First-principles data

orthorhombic SnScCuSe3 [#62]
functional: r2SCAN meta-GGA
hole effective mass along [010]: 0.75 m0
a-axis hole mass mh,a: 2.2 m0
hole effective mass along c: 2.7 m0

monoclinic IrCu2Na3O6 [#12]
functional: r2SCAN meta-GGA
hole effective mass along [010]: 1.2 m0
a-axis hole mass mh,a: 1.3 m0

orthorhombic BiAgSeF2 [#63]
functional: r2SCAN meta-GGA
a-axis hole mass mh,a: 0.30 m0
hole effective mass along c: 1.3 m0
hole effective mass along [010]: 1.5 m0

tetragonal RhCuNaF6 [#102]
functional: r2SCAN meta-GGA
mh* (ab plane): 7.3 m0

BaTm2CoO5 [Pnma]
functional: r2SCAN+U
a-axis hole mass mh,a: 30 m0
hole effective mass along [010]: 42 m0

NaY(CN2)2 [Pbcn]
functional: r2SCAN meta-GGA
a-axis hole mass mh,a: 2.1 m0
hole effective mass along [010]: 2.4 m0
hole effective mass along c: 2.8 m0

orthorhombic CrSr2O4Cl [#57]
functional: r2SCAN+U
hole effective mass along [010]: 18 m0
hole effective mass along c: 22 m0
a-axis hole mass mh,a: 23 m0

monoclinic K3PuP2O8 [#11]
functional: r2SCAN meta-GGA
hole effective mass along [010]: 22 m0

rhombohedral Y3TbNa4S8 [#166]
functional: r2SCAN meta-GGA
mh* (ab plane): 0.91 m0
hole effective mass along c: 2.1 m0

tetragonal VTlKCl4 [#107]
functional: r2SCAN+U+rVV10
mh* (ab plane): 5.3 m0

Rb3Rh2Br9 [P63/mmc]
functional: r2SCAN+rVV10
mh* (ab plane): 6.8 m0
hole effective mass along c: 6.0 m0

BaSrZnAs2 [Cmc21]
functional: r2SCAN+rVV10
a-axis hole mass mh,a: 0.21 m0
hole effective mass along [010]: 0.67 m0
hole effective mass along c: 1.1 m0

triclinic Co2P3O10 [#2]
functional: r2SCAN+U
hole effective mass at 18° from [101]: 18 m0

monoclinic Al2Ca5Si3O14 [#15]
functional: r2SCAN meta-GGA
a-axis hole mass mh,a: 1.6 m0
hole effective mass along [010]: 2.7 m0

monoclinic MoNa2Te4O12 [#15]
functional: r2SCAN meta-GGA
hole eff. mass (5° from ab-plane normal): 1.5 m0
m* of holes at 5° from the a-axis: 5.7 m0
hole effective mass along [010]: 7.6 m0

tetragonal Ba4SbSe2Br [#139]
functional: r2SCAN+rVV10
mh* (ab plane): 0.33 m0
hole effective mass along c: 0.99 m0

monoclinic HgTl2SiF6 [#12]
functional: r2SCAN meta-GGA
m* of holes at 3° from the a-axis: 0.51 m0
hole effective mass along [010]: 0.95 m0
hole eff. mass (3° from ab-plane normal): 14 m0

Na2PdS2 [Immm]
functional: r2SCAN meta-GGA
hole effective mass along [010]: 1.2 m0
a-axis hole mass mh,a: 1.3 m0
hole effective mass along c: 1.5 m0

monoclinic MnYBaTe4 [#11]
functional: r2SCAN+rVV10
hole effective mass along [010]: 0.050 m0
hole effective mass at 11° from the normal to the bc plane: 5.1 m0
hole effective mass at 11 degrees from the crystallographic c direction: 12 m0

rhombohedral CuAsS2 [#148]
functional: r2SCAN meta-GGA
mh* (ab plane): 2.6 m0
hole effective mass along c: 0.64 m0

trigonal UNiPbO6 [#149]
functional: r2SCAN+U
mh* (ab plane): 3.2 m0
hole effective mass along c: 2.4 m0

orthorhombic C11H10Cl2N4OZn [#43]
functional: r2SCAN+rVV10
a-axis hole mass mh,a: 4.4 m0

CsSc(SO4)2 [P-3m1]
functional: r2SCAN meta-GGA
mh* (ab plane): 4.4 m0
hole effective mass along c: 11 m0

monoclinic GaCeTe2 [#11]
functional: r2SCAN+rVV10
hole effective mass at 6° from [10−1]: 16 m0
hole effective mass at 15° from [101]: 22 m0
hole effective mass along [010]: 25 m0

monoclinic CrPaP2O8 [#12]
functional: r2SCAN+U
hole effective mass along [010]: 5.9 m0

C18H20Cl6N2O2Pt [P-1]
functional: r2SCAN+rVV10
effective mass of holes at 8° to the b-axis: 6.4 m0
hole effective mass at 19° from the normal to the bc plane: 9.8 m0
hole effective mass at 14° from [1−11]: 22 m0

triclinic KNiH9C2O10 [#2]
functional: r2SCAN+U
hole effective mass at 11° from [101]: 1.3 m0
hole effective mass at 2° from [11−1]: 4.6 m0
hole effective mass at 10° from [1−10]: 9.5 m0

rhombohedral CuFe5P6O24 [#146]
functional: r2SCAN+U
mh* (ab plane): 3.4 m0
hole effective mass along c: 6.9 m0

monoclinic Na2S2O5 [#14]
functional: r2SCAN meta-GGA
hole effective mass along [010]: 32 m0
hole effective mass at 4° from [10−1]: 37 m0

MgNi2O4 [Cm]
functional: r2SCAN+U
hole eff. mass (3° from ab-plane normal): 1.2 m0
m* of holes at 3° from the a-axis: 1.5 m0
hole effective mass along [010]: 4.1 m0

C2H10N2O12S4Zn3 [C2/c]
functional: r2SCAN+rVV10
hole effective mass at 19° from the normal to the bc plane: 2.9 m0
hole effective mass along [010]: 25 m0
hole effective mass at 19 degrees from the crystallographic c direction: 48 m0

RbCrP2Se2S5 [C2]
functional: r2SCAN+rVV10
hole effective mass at 13° from the normal to the bc plane: 2.5 m0
hole effective mass at 13 degrees from the crystallographic c direction: 3.2 m0